Formula; Space group; Case; Functional; Result
Ta4W; R-3m; [11-20] axis strained by -4.5%, remaining dimensions unchanged; MACE-MPA-0 (machine-learned potential); "strain energy 39.55 meV atom⁻¹; uniaxial stress σ (positive in tension) -17.05 GPa"
metacinnabar (HgS); -; shear strain of +2.4% between the [110] and [001] directions; GGA-PBEsol; "strain energy 1.095 meV atom⁻¹; shear stress 0.581 GPa"
Zn2HgSe2Te; Cm; +2.25% shear strain between [100] and [010]; r2SCAN+D3(BJ); "strain energy 0.829 meV atom⁻¹; shear stress 0.483 GPa"
MgBeZn2Te4; R3m; ε_biax = -2.4% in the (10-10) plane, all other strains zero; r2SCAN meta-GGA; "strain energy 12.36 meV atom⁻¹; avg. in-plane stress (+ = tension) -3.071 GPa"
Ta3Cr; P4/mmm; ε_biax = +2% in the (100) plane, all other strains zero; PET-OMat-S (machine-learned potential); "strain energy 17.03 meV atom⁻¹; avg. in-plane stress (+ = tension) 7.928 GPa"
Hf2S; P63/mmc; +1.5% biaxial strain in the (0001) plane, other dimensions held; MACE-MPA-0 (machine-learned potential); "strain energy 9.773 meV atom⁻¹; avg. in-plane stress (+ = tension) 5.129 GPa"
CaZn3SeTe3; R3m; (0001)-plane biaxial strain: +0.8%; MACE-MPA-0 (machine-learned potential); "strain energy 0.895 meV atom⁻¹; avg. in-plane stress (+ = tension) 0.563 GPa"
Ca2In2S5; P-3m1; (0001)-plane biaxial strain: +1.6%; rVV10; "strain energy 3.511 meV atom⁻¹; avg. in-plane stress (+ = tension) 1.340 GPa"